Simulation summary

intermetallic HfIr$_5$Sn$_4$ (space group P4/mmm, no. 123), on the lattice of HfIr5Al4 by vdW-DF-C09 => density of electronic states g(E) within roughly 0.2 eV on either side of the Fermi level 0.790 states/eV per atom
intermetallic Nb$_5$Ni$_2$ (space group I4/mmm, no. 139), at 4 GPa by r²SCAN => volume per atom 15.6 Å³ per atom
indium monobismuthide (InBi) (space group P$\bar{6}$m2, no. 187), +1% uniaxial strain along [0001] by WC (remark: doubtful: the k-mesh, or the interpolation on it, may be too coarse) => density of electronic states g(E) within roughly 0.2 eV on either side of the Fermi level 0.540 states/eV per atom
Cu2BiSbS2Cl4 (space group Amm2) by B3PW91 => computed VBM–CBM gap 1.70 eV
Al$_2$GeMgO$_6$ (space group P$\bar{3}$m1, no. 164), -0.8% biaxial strain in the (0001) plane by G0W0+BSE => n(589 nm) with excitonic effects 1.696
C$_4$H$_{20}$B$_4$Cl$_2$N$_2$O$_6$ (space group P$\bar{1}$, no. 2), +2.4% uniaxial strain along [010], other dimensions held by LDA => computed VBM–CBM gap 3.75 eV
intermetallic ScNi$_2$Ga$_7$ (space group I4/mmm, no. 139) by SevenNet-0 (machine-learned potential) => stiffness matrix element C44 16.47 GPa, VRH Poisson's ratio 0.387, polycrystalline longitudinal sound velocity 3.977 km s⁻¹, isotropic aggregate V$_S$ 1.705 km s⁻¹, Debye temperature derived from elastic moduli 226.9 K
CN$_2$OTe$_2$ (space group P2$_1$2$_1$2$_1$, no. 19) by N12-SX => computed E$_g$ (direct) 1.145 eV, median ħω of optical transitions 3.178 eV
InGa$_2$Te$_3$ (indium gallium telluride) (space group C2/m, no. 12) by optPBE-vdW => volume per atom 34.1 Å³ per atom
C$_2$N$_2$TaW$_3$ (space group Cm, no. 8) by PET-MAD-S 1.6 (machine-learned potential) => volume per atom 10.5 Å³ per atom
AlAsGa$_2$P$_2$ (space group C222$_1$, no. 20) by PET-MAD-S 1.6 (machine-learned potential) => volume per atom 21.1 Å³ per atom
intermetallic W$_3$Ir$_2$Ni (space group P4/mmm, no. 123) by PET-OMat-S (machine-learned potential) => K$_0$ 294 GPa